Computed values

HSE06 hybrid DFT predicts that NaNbS2 (P-6m2) has a calculated band gap of 1.0 eV.
HSEsol gives CuPt2Zn (Pmmm) a calculated band gap of 0.0 eV.
r2SCAN-L predicts that GeMn3 (I4/mmm) has a calculated band gap of 0.0 eV. In experiments on GeMn3 (phase not stated), the band gap is 0 eV (a metal, no gap).
AK13 gives BaCr2O5 (Pmmn) (+4.5% [001] uniaxial strain, lateral dimensions fixed) a calculated band gap of 1.0 eV.
LAK gives Cu5NiPt4 (P4/mmm) (+2% (001) biaxial strain, out-of-plane dimension fixed) a calculated band gap of 0.0 eV.
HSE06 hybrid DFT gives O8SnSr6 (Fm-3m) a calculated band gap of 4.0 eV.
HSE06 hybrid DFT gives Al4As6BSb (P3m1) a calculated band gap of 0.0 eV.
HSE06 hybrid DFT predicts that CsI6RbSn (P42/mmc) has a calculated band gap of 0.6 eV.
PBEsol+D3(BJ) gives CuLi2S4Sb (Pc) a calculated band gap of 0.9 eV.
MS1 predicts that C2H5N11O2 (P-1) (at a pressure of 4.5 GPa) has a calculated band gap of 2.0 eV.
r2SCAN+rVV10 predicts that NbPt4S6Se4 (P3m1) (+2.4% [11-20] uniaxial strain, lateral dimensions fixed) has a calculated band gap of 0.0 eV.
HSE06 hybrid DFT gives AsIn3N2 (I4/mmm) a calculated band gap of 0.0 eV.